Formula  Space group  System  Functional  Remark  Result
LiCaLaTeO<sub>6</sub> (101)  Pc  -  r2SCAN  -  surface energy 1.00 J m⁻²
RbYHf<sub>2</sub>O<sub>6</sub>  P2<sub>1</sub>/c  -  r2SCAN+rVV10  -  ΔH<sub>f</sub> -3.56 eV atom⁻¹
LiCuBeSnS<sub>4</sub> (100)  I-4  -  r2SCAN  -  surface energy 0.86 J m⁻²
Sc<sub>3</sub>BO<sub>6</sub>  Pnma  -  G0W0@r2SCAN  -  calculated fundamental band gap from G₀W₀ 7.04 eV
Na2Ge2Se5  Cmcm  -  r2SCAN+rVV10  -  modulus of rigidity (G) 8 GPa; E 21 GPa
Cu5SiAsS7  P21  -  the study of doping limits (r2SCAN, against HSE06's band edges)  -  n-type doping limit below the conduction band minimum 1.10 eV
sanbornite (barium disilicate)  -  carriers: electrons  HSE06 with spin-orbit coupling where it matters, over all directions  -  average electron effective mass 0.48 mₑ
Be2InNb6O11  P-3m1  -  r2SCAN  -  ΔH<sub>f</sub> -2.37 eV atom⁻¹
KLiAgAsS<sub>4</sub>  I-4  -  r2SCAN+rVV10  -  density 3.30 g/cm³; energy relative to competing phases 0 meV per atom; cohesion energy 3.37 eV atom⁻¹
Pt<sub>2</sub>Au<sub>2</sub>Cd  R-3m  -  r2SCAN  -  modulus of rigidity (G) 37 GPa; E 103 GPa
Cu<sub>3</sub>SeBr<sub>2</sub> (010)  Imm2  -  RPBE  on (010), next to Cu, at a higher saddle than the lowest, with the bond at 1.46 Å  DFT-RPBE transition state energy for dissociative chemisorption of O<sub>2</sub> 1.42 eV
Ba<sub>2</sub>Sr<sub>2</sub>Ni<sub>7</sub>GaV<sub>8</sub>O<sub>32</sub>  P1  -  r2SCAN+U  -  ΔH<sub>f</sub> -2.31 eV atom⁻¹